rev-vdW-DF2 gives the band of the bend of IrH bonded to 9 Ir and Si (the higher in wavenumber of 2 such; one mode per cell) at the reacting site after the step SiH3* → SiH2* + H* (earlier: SiH4 dissociates at its bond to H) on uncovered (111) face of iridium (simulation cell of 1.0 nm²) (remark: such values missed their lab check in r2SCAN+rVV10; one H had left the Si atom beforehand, which the equation doesn't show; the product may have lower forms) a harmonic vibrational wavenumber ν̃ of 406 1/cm.
DFT (r2SCAN) gives Ge on Ga's site next to P on N's site in wurtzite GaN (space group P63mc) (charge +1, Cs symmetry, local vibrational mode: the 2nd highest of 3, in a phonon gap) (remark: its lab check passed, but had no case like this) an ω_harm of 470 1/cm.
PBEsol at r2SCAN's lattice gives a vacancy of Ga next to interstitial H in zinc-blende GaAs (space group F-43m) (charge -2, C3v symmetry, local vibrational mode: the 2nd highest of 2, a bend or wag of H across its bond to As, 2-fold degenerate) a vibrational wavenumber in the harmonic approximation using a cell with 64 sites and a single k point of 510 1/cm.
PBEsol at r2SCAN's lattice gives the vacancy–Al complex (VZn–AlZn) in zinc(II) selenide (charge -1, Cs symmetry, local vibrational mode: the 2nd highest of 3, mainly a stretch of Se-Al) a vibrational wavenumber in the harmonic approximation using a cell with 64 sites and a single k point of 323 1/cm.
DFT-PBEsol predicts that the band of the bend of OH bonded to Si (mixed with the Si-O stretch of OH bonded to Si; the 2nd highest in wavenumber of 3 such; one mode per cell) at the reacting site before the step O-H* + (O)2Hf(NEtMe)2* → (O)3Hf(NEtMe)* + HNEtMe (earlier: Hf(NEtMe)4 binds at O-H and loses NEtMe as HNEtMe, then the grafted group loses NEtMe as HNEtMe to another O-H) on amorphous SiO2 surface carrying 4.1 × 10¹⁴ OH/cm² (simulation cell of 1.5 nm²) (remark: such values missed their lab check in r2SCAN+rVV10; one small patch, and a learned potential made the glass) has a harmonic vibrational wavenumber ν̃ of 1062 1/cm.
DFT-PBEsol gives the band of the O-H stretch of OH bonded to Ga (one mode per cell) at the reacting site before the step O-SiH3* + H2O → O-SiH2(OH)* + H2 (earlier: SiH3(NiPr2) binds at O-H and loses NiPr2 as HNiPr2) on amorphous InGaZnO4 surface carrying 6.9 × 10¹⁴ OH/cm² (simulation cell of 1.2 nm²) (remark: such values missed their lab check in r2SCAN+rVV10; one small patch, and a learned potential made the glass) a harmonic vibrational wavenumber ν̃ of 3705 1/cm.
DFT-PBEsol predicts that the band of the C-C stretch of CH3 bonded to C (the lower in wavenumber of 2 such; one mode per cell) at the reacting site after the step AlMe2(OiPr) → AlMe(OiPr)* + Me* on uncovered (0001) face of ruthenium (simulation cell of 1.0 nm²) (remark: such values missed their lab check in r2SCAN+rVV10; the product may have lower forms) has a harmonic vibrational wavenumber ν̃ of 825 1/cm.
DFT-PBEsol gives the band of the Si-O stretch of OH bonded to Si (3 modes per cell) at the reacting site before the step O-H* + HfCl4 → O-HfCl3* + HCl on silicon (100)-(2×1) surface with one OH group and one hydrogen atom per dimer and the groups lined up on one side of the row (simulation cell of 1.2 nm²) a harmonic vibrational frequency (intensity-weighted average) of 802 1/cm.
DFT-PBEsol gives the band of the rock of CH3 bonded to N (mixed with the antisymmetric N-C stretch of CH3 bonded to N; the 3rd highest in wavenumber of 3 such; one mode per cell) at the reacting site after the step SiMe3(NMe2) → SiMe3* + NMe2* on bare Ag(111) (1.2 nm² cell) (remark: such values missed their lab check in r2SCAN+rVV10; the product may have lower forms) a harmonic vibrational wavenumber ν̃ of 1005 1/cm.
r2SCAN+rVV10 predicts that a gain peak (mostly the O-H stretch of hydrogen-bonded OH bonded to two Al and Hf; the lower in wavenumber of 2 such) in the infrared difference spectrum (after less before, reacting groups only, field normal to the surface, 20 cm-1 line width) of the step O-H* + HfBr4 → O-HfBr3* + HBr on hydroxylated α-Al2O3(0001), with 15.3 bridging OH per nm² (1.4 nm² cell) (remark: such values missed their lab check in r2SCAN+rVV10; the product may have lower forms) has a harmonic vibrational wavenumber ν̃ of 3354 1/cm.
rev-vdW-DF2 gives the band of the Hf-O stretch of OH bonded to Hf (one mode per cell) at the reacting site before the step O-H* + Si2Cl6 → O-Si(SiCl3)Cl2* + HCl (SiCl3 = trichlorosilyl) on hydroxylated monoclinic HfO2(-111), with 2.3 terminal OH and 2.3 bridging OH per nm² (1.3 nm² cell) (remark: such values missed their lab check in r2SCAN+rVV10; less sure, as it couples to atoms that were held) a harmonic vibrational wavenumber ν̃ of 517 1/cm.
r2SCAN+rVV10 gives the band of the bend of OH bonded to three Mg (mixed with the bend of OH bonded to Hf and three Mg; the 4th highest in wavenumber of 4 such; 6 modes per cell) at the reacting site after the step O-H* + Hf(NMe2)4 → O-Hf(NMe2)3* + HNMe2 on hydroxylated MgO(111), with 13.1 bridging OH per nm² (simulation cell of 0.9 nm²) (remark: such values missed their lab check in r2SCAN+rVV10; the product may have lower forms; less sure, as it couples to atoms that were held) a harmonic vibrational frequency (intensity-weighted average) of 606 1/cm and a harmonic frequency with H replaced by D of 501 1/cm.
DFT (r2SCAN) gives the Si–Si complex (SiGe–SiGe) in quartz-type germanium oxide (charge 0, C1 symmetry, local vibrational mode: the 15th highest of 16, in a phonon gap) (remark: its lab check passed, but had no case like this) an ω_harm of 375 1/cm and a harmonic LVM frequency (²⁸Si → ³⁰Si at both defect Si atoms) of 373 1/cm.
r2SCAN+rVV10 predicts that a gain peak (mostly the scissor of NH2 bonded to Al; the higher in wavenumber of 2 such) in the infrared difference spectrum (after less before, reacting groups only, field normal to the surface, 20 cm-1 line width) of the step N-H* + N-Hf(NH2)3* → (N)2Hf(NH2)2* + NH3 (earlier: HfCl4 binds at N-H and loses Cl as HCl, then NH3 replaces the grafted group's Cl with NH2, releasing HCl (three times)) on AlN(10-10) with NH2 and H coadsorbed one per site on all first-layer Al and N atoms respectively (simulation cell of 0.9 nm²) (remark: the product may have lower forms) has a harmonic vibrational wavenumber ν̃ of 1570 1/cm.
rev-vdW-DF2 predicts that the band of the bend of NH bonded to three Ti (the 3rd highest in wavenumber of 3 such; 11 modes per cell) on NH-terminated TiN(111), with NH occupying all the next-layer N sites (simulation cell of 0.9 nm²) (remark: such values missed their lab check in r2SCAN+rVV10; an idealized termination) has a harmonic vibrational frequency (intensity-weighted average) of 506 1/cm.
PBEsol at r2SCAN's lattice predicts that the Te–C complex (TeAs–CAs) in aluminium arsenide (charge 0, Cs symmetry, local vibrational mode: the 2nd highest of 13 found about its light atoms) (remark: further local modes may be missing) has a vibrational wavenumber in the harmonic approximation using a cell with 64 sites and a single k point of 618 1/cm.
RPBE gives the H–Se complex (H_i–Se_S) in 2H-molybdenum(IV) sulfide (2H polytype, at the measured lattice, charge -1, Cs symmetry, local vibrational mode: the highest of 3, mainly a stretch of S-H) (remark: rough, as the stretch pulls hard on its neighbours) an ω_harm of 1599 1/cm.
DFT-PBEsol gives the band of the Ta-O stretch of OH bonded to Ta (the lower in wavenumber of 2 such; one mode per cell) on amorphous Ta2O5 with 4.7 OH per nm² (1.3 nm² cell) (remark: such values missed their lab check in r2SCAN+rVV10; one small patch, and a learned potential made the glass; less sure, as it couples to atoms that were held) a harmonic vibrational wavenumber ν̃ of 549 1/cm.
HSE06 at r2SCAN's lattice predicts that N on O's site next to Si on Zr's site in monoclinic ZrO2 (space group P21/c) (charge -1, at a 4-fold site of O, C1 symmetry, local vibrational mode: the highest of 3, mainly a stretch of O-Si) (remark: its lab check passed, but had no case like this) has an ω_harm of 876 1/cm.
r2SCAN+rVV10 predicts that the band of the O-H stretch of OH bonded to Si (3 modes per cell) at the reacting site before the step O-H* + MoO2Cl2 → O-MoO2Cl* + HCl on Si0.5Ge0.5(100), with OH on each dimer's Si and H on its Ge, on alternate sides of the row (1.2 nm² cell) (remark: one random arrangement of the alloy) has a harmonic vibrational frequency (intensity-weighted average) of 3800 1/cm, a Morse-estimated fundamental ν_01 of 3611 1/cm and a harmonic frequency with H replaced by D of 2767 1/cm.
rev-vdW-DF2 gives the band of the symmetric N-H stretch of NH2 bonded to Hf (one mode per cell) at the reacting site before the step N-HfCl2(NH2)* + NH3 → N-HfCl(NH2)2* + HCl (earlier: HfCl4 binds at N-H and loses Cl as HCl, then NH3 replaces the grafted group's Cl with NH2, releasing HCl) on (0001) surface of β-Si3N4 bearing 6.0 NH2 and 6.0 NH per square nanometer (simulation cell of 1.5 nm²) (remark: such values missed their lab check in r2SCAN+rVV10) a harmonic vibrational wavenumber ν̃ of 3341 1/cm.